Calculated properties

Formula & System & Functional & Remark & Result \\
\hline
amorphous phase of In-Ga-Zn-O with 10:1:1 cation stoichiometry & O atom (bonded to 4 In at 2.17 to 2.36 Å), pristine, quenched model 4 & LAK on r²SCAN geometries & such values missed their lab check; a learned potential made the glass & NQCC C_Q for ¹⁷O 2.30 MHz \\
amorphous Ga-Zn mixed oxide with a molar Ga-to-Zn ratio of 2:1 & O atom (of a hydroxyl; neighbours Ga at 1.89 Å (which has 4 O), Ga at 1.89 Å (4 O); H at 1.048 Å; 1.05 Å from the defect) at interstitial H (charge +1; as a hydroxyl; nearest metals Ga at 2.2 Å, Ga at 2.3 Å, Ga at 2.6 Å, Ga at 2.8 Å and Ga at 3.4 Å) & HSE06 on r²SCAN geometries & such values missed their lab check; a learned potential made the glass & NQCC C_Q for ¹⁷O 6.58 MHz; EFG asymmetry parameter η 0.23 \\